{"compound": "BaSbH", "space_group": "P1", "method": "TASK", "calculated smallest valence-to-conduction band gap at the same k-point [eV]": 0.981}
{"compound": "B19 RhMo", "space_group": "Pmma", "method": "r²SCAN", "lattice parameter a [Å]": 4.407, "b-axis lattice constant [Å]": 2.738, "c lattice constant [Å]": 4.816, "ρ [g/cc]": 11.36, "average distance from each atom to its closest neighbor [Å]": 2.700, "minimum first-shell distance around Mo [Å]": 2.700}
{"compound": "HgMn4O5", "space_group": "I4/m", "system": "spins ferromagnetic", "method": "rSCAN", "N(E) within ~0.4 eV of EF [states/eV per atom]": 0.252, "spin polarization near EF [%]": 78.98, "max. atomic spin moment ms [μ_B]": 4.439}
{"compound": "Mo3NbSe7Te", "space_group": "P3m1", "system": "+2% biaxial strain in the (0001) plane, other dimensions held", "method": "r2SCAN+D3(BJ)", "remark": "doubtful: the average over energy may be far from the value at the Fermi level itself, and can even change the other way", "N(E) within ~0.4 eV of EF [states/eV per atom]": 0.240}
{"compound": "NiCo3Pt", "space_group": "R3m", "system": "+1.5% uniaxial strain along [010]", "method": "HSE06", "N(E) within ~0.2 eV of EF [states/eV per atom]": 0.338, "spin polarization near EF [%]": -27.89, "max. atomic spin moment ms [μ_B]": 2.251, "energy difference ΔE with respect to the unstrained lattice [meV per atom]": -9.111, "uniaxial stress σ (positive in tension) [GPa]": 2.956}
{"compound": "Sn3HfS7Se", "space_group": "R3m", "system": "-0.8% biaxial strain in the (0001) plane", "method": "r²SCAN", "volume per atom [Å^3/atom]": 24}
{"compound": "CoMn", "space_group": "Pnma", "method": "r²SCAN", "Debye temperature (elastic) [K]": 659.4}
{"compound": "lacunar spinel GaTi4S8", "method": "LDA (VWN)", "N(E) within ~0.4 eV of EF [states/eV per atom]": 0.651}
{"compound": "HgZn2Co3Zr3", "space_group": "Ama2", "system": "Pm order with 67% unlike pairs", "method": "HSE06", "N(E) within ~0.4 eV of EF [states/eV per atom]": 0.420, "spin polarization near EF [%]": 17.00, "max. atomic spin moment ms [μ_B]": 1.875}
{"compound": "FeNiHf2O6", "space_group": "R3", "method": "SevenNet-0 (machine-learned potential)", "bulk modulus B [GPa]": 125}
{"compound": "Ni7Pd2Fe2Mn", "space_group": "Pmm2", "system": "+1.5% biaxial strain in the (001) plane", "method": "PBEsol", "volume per atom [Å^3/atom]": 12}
{"compound": "Zn3Mg4O7", "space_group": "R-3m", "system": "R-3m order with 43% unlike pairs", "method": "PBEsol", "volume per atom [Å^3/atom]": 10}
{"compound": "Co4VHf3", "space_group": "P4/mmm", "system": "+2% biaxial strain in the (001) plane", "method": "r²SCAN", "N(E) within ~0.2 eV of EF [states/eV per atom]": 0.410, "spin polarization near EF [%]": 66.78, "max. atomic spin moment ms [μ_B]": 1.454}
{"compound": "AgBaPO4", "space_group": "P-42c", "method": "r²SCAN", "photon energy at which the absorption coefficient reaches 10 μm⁻¹ [eV]": 5.826, "power reflection coefficient at 589 nm [%]": 6.518, "index of refraction at 589 nm": 1.686, "optical constant k at λ = 589 nm": 0.000, "index of refraction at 193 nm": 2.050, "optical constant k at λ = 193 nm": 0.350}
{"compound": "C7H3ClN2O2", "space_group": "P-1", "system": "at 4.5 GPa", "method": "LDA", "calculated band-gap energy [eV]": 2.3}
{"compound": "Ti2GaCuS6", "space_group": "R3", "method": "MACE-MPA-0 (machine-learned potential)", "volume per atom [Å^3/atom]": 18}